Simulation summary

Q: What does DFT-r2SCAN give for WMo6Cr (space group P4/mmm)?
A: The logarithmic derivative of the magnetic moment with respect to volume is 9.16 and the bulk modulus B is 251 GPa.

Task: estimate the DFT-r2SCAN result for Y3Co2Ge3 (space group Cmcm).
Answer: logarithmic derivative of the magnetic moment with respect to volume 1.44 and bulk modulus B 97.4 GPa

Q: What does DFT-r2SCAN give for FeIr5 (space group P4/mmm)?
A: The logarithmic derivative of the magnetic moment with respect to volume is 1.23 and the bulk modulus B is 323 GPa.

Q: What does DFT-r2SCAN give for Ba2Rh4SnSb3 (space group P-4m2)?
A: The logarithmic derivative of the magnetic moment with respect to volume is 2.29 and the bulk modulus B is 94.1 GPa.

Q: What does DFT-r2SCAN give for Mn5Co (space group Cmmm)?
A: The logarithmic derivative of the magnetic moment with respect to volume is 0.65 and the bulk modulus B is 96.2 GPa.

Task: estimate the DFT-r2SCAN result for TiCo3Zn2 (space group Cmmm).
Answer: logarithmic derivative of the magnetic moment with respect to volume 2.36 and bulk modulus B 146 GPa

Q: What does DFT-r2SCAN give for CuTi2Se4 (space group Fd-3m)?
A: The logarithmic derivative of the magnetic moment with respect to volume is 1.21 and the bulk modulus B is 82.5 GPa.

Task: estimate the DFT-r2SCAN result for TaCoRhZn (space group F-43m).
Answer: logarithmic derivative of the magnetic moment with respect to volume 1.34 and bulk modulus B 213 GPa

Q: What does r2SCAN+U give for Fe2IrO6 (space group P4_2/mnm)?
A: The logarithmic derivative of the magnetic moment with respect to volume is 0.15 and the bulk modulus B is 201 GPa.

Task: estimate the DFT-r2SCAN result for HfV2Ga4 (space group I4/mmm).
Answer: logarithmic derivative of the magnetic moment with respect to volume 2.88 and bulk modulus B 128 GPa

Task: estimate the DFT-r2SCAN result for Y4Mn7Ge6 (space group Im-3m).
Answer: logarithmic derivative of the magnetic moment with respect to volume 0.62 and bulk modulus B 82.3 GPa

Task: estimate the DFT-r2SCAN result for LaY2Co4Ga2 (space group C2/m).
Answer: logarithmic derivative of the magnetic moment with respect to volume 1.35 and bulk modulus B 82.1 GPa

Task: estimate the DFT-r2SCAN result for CrIrAl2 (space group Fm-3m).
Answer: logarithmic derivative of the magnetic moment with respect to volume 0.66 and bulk modulus B 183 GPa

Q: What does DFT-r2SCAN give for Ce3Ru2In3 (space group C2/m)?
A: The logarithmic derivative of the magnetic moment with respect to volume is -0.44 and the bulk modulus B is 66.9 GPa.

Task: estimate the DFT-r2SCAN result for Hf2Ti3Ni2 (space group C2/m).
Answer: logarithmic derivative of the magnetic moment with respect to volume 1.68 and bulk modulus B 134 GPa

Task: estimate the DFT-r2SCAN result for Ti2AuAl3 (space group R-3m).
Answer: logarithmic derivative of the magnetic moment with respect to volume 4.12 and bulk modulus B 126 GPa

Q: What does DFT-r2SCAN give for Ba17Ca12 (space group I-43m)?
A: The logarithmic derivative of the magnetic moment with respect to volume is 0.08 and the bulk modulus B is 10.7 GPa.

Task: estimate the r2SCAN+U result for CaMnRuO6 (space group P312).
Answer: logarithmic derivative of the magnetic moment with respect to volume 0.26 and bulk modulus B 102 GPa

Q: What does r2SCAN+U give for SrY3Fe4O12 (space group Pm)?
A: The logarithmic derivative of the magnetic moment with respect to volume is 0.14 and the bulk modulus B is 182 GPa.

Task: estimate the DFT-r2SCAN result for Ti3Cu2O (space group P4_132).
Answer: logarithmic derivative of the magnetic moment with respect to volume 3.49 and bulk modulus B 163 GPa

Q: What does DFT-r2SCAN give for Ni9Ga2Te (space group P4/mmm)?
A: The logarithmic derivative of the magnetic moment with respect to volume is 3.40 and the bulk modulus B is 189 GPa.

Task: estimate the DFT-r2SCAN result for Cr3NiB6 (space group Amm2).
Answer: logarithmic derivative of the magnetic moment with respect to volume 2.77 and bulk modulus B 237 GPa

Task: estimate the DFT-r2SCAN result for FeIr2Pt (space group I-4m2).
Answer: logarithmic derivative of the magnetic moment with respect to volume 0.59 and bulk modulus B 288 GPa

Task: estimate the DFT-r2SCAN result for PrFeGe3 (space group I4mm) (remark: 4f moments left out).
Answer: logarithmic derivative of the magnetic moment with respect to volume 3.48 and bulk modulus B 85.1 GPa

Task: estimate the DFT-r2SCAN result for Mo2Cr21C6 (space group Fm-3m).
Answer: logarithmic derivative of the magnetic moment with respect to volume 9.75 and bulk modulus B 87.0 GPa

Q: What does DFT-r2SCAN give for Y3PtZn3 (space group Imm2)?
A: The logarithmic derivative of the magnetic moment with respect to volume is -2.19 and the bulk modulus B is 71.1 GPa.

Task: estimate the r2SCAN+U result for Ca3BiMn4O12 (space group Pm).
Answer: logarithmic derivative of the magnetic moment with respect to volume 0.62 and bulk modulus B 179 GPa

Task: estimate the DFT-r2SCAN result for La2FeCuN (space group P4/mmm).
Answer: logarithmic derivative of the magnetic moment with respect to volume 0.99 and bulk modulus B 86.8 GPa

Task: estimate the r2SCAN+rVV10 result for Gd2(C3H2O6)3·6H2O (space group R32).
Answer: logarithmic derivative of the magnetic moment with respect to volume 0.01 and bulk modulus B 40.0 GPa

Task: estimate the DFT-r2SCAN result for ErCo2Ge2 (space group I4/mmm) (remark: 4f moments left out).
Answer: logarithmic derivative of the magnetic moment with respect to volume 4.07 and bulk modulus B 126 GPa

Q: What does DFT-r2SCAN give for cubic double perovskite Ba2GdNbO6?
A: The logarithmic derivative of the magnetic moment with respect to volume is 0.03 and the bulk modulus B is 145 GPa.

Q: What does DFT-r2SCAN give for FePd2Au (space group P4/mmm)?
A: The logarithmic derivative of the magnetic moment with respect to volume is 0.20 and the bulk modulus B is 175 GPa.